Computed values

Compound; Symmetry; System; Theory; net spin magnetization integrated over the cell [μB]; Largest single-site spin moment (m_max) [μB]
NaLiNb2O6; R3, rhombohedral; substitutional fluorine on the oxygen site (FO) (site 1 of 2), 1 out of 24; r²SCAN; 1; 0.172